Calculated properties

Q: What does r2SCAN give for the point defect V_P⁰ in trigonal Cs1 O8 P2 Sb1 (P-3, trigonal) (36-atom cell)?
A: The M_tot per cell is 1 μ_B and the highest spin moment of any atom is 0.566 μ_B.

Task: estimate the PBEsol+D3(BJ) result for the point defect V_Mg⁰ (site 5 of 6) in orthorhombic Mg6 S3 Se1 Te2 (Pmm2, orthorhombic) (24-atom cell) (remark: doubtful: the moment doesn't fit the electron count, so bands are partly filled on this k-mesh).
Answer: M_tot per cell 0.864 μ_B and highest spin moment of any atom 0.180 μ_B

Task: estimate the PBE result for the point defect V_Al⁰ in tetragonal Al1 B1 N2 (P-4m2, tetragonal) (under -1.2% of biaxial strain in the (001) plane, 64-atom cell).
Answer: M_tot per cell 0.999 μ_B and highest spin moment of any atom 0.165 μ_B

Q: What does PBE give for the point defect Ti_Nb in cubic Fe1 Nb1 Sb1 (F-43m, cubic) (1 in 8) (remark: doubtful)?
A: The M_tot per cell is 0.407 μ_B and the highest spin moment of any atom is 0.072 μ_B.

Q: What does r²SCAN+rVV10 give for the point defect N_S (site 2 of 2) in trigonal Mo1 S1 Se1 (P-3m1, trigonal) (1 in 12) (remark: doubtful)?
A: The M_tot per cell is 0.329 μ_B and the highest spin moment of any atom is 0.072 μ_B.

Q: What does PBE give for the point defect Ti_Fe in rhombohedral Bi2 Fe1 O6 Sc1 (R3, rhombohedral) (1 in 4)?
A: The M_tot per cell is 14 μ_B and the highest spin moment of any atom is 3.844 μ_B.

Q: What does PBE give for the point defect V_Sc⁰ (site 1 of 4) in triclinic Al2 Ga1 In1 N12 Sc8 (P-1, triclinic) (24-atom cell) (remark: doubtful)?
A: The M_tot per cell is 0.277 μ_B and the highest spin moment of any atom is 0.107 μ_B.

Q: What does PBEsol+D3 give for the point defect V_Al⁰ (site 3 of 4) in trigonal ordered AlSe0.25S0.75 (P3m1, trigonal) (32-atom cell) (remark: doubtful)?
A: The M_tot per cell is 0.000 μ_B and the highest spin moment of any atom is 0.000 μ_B.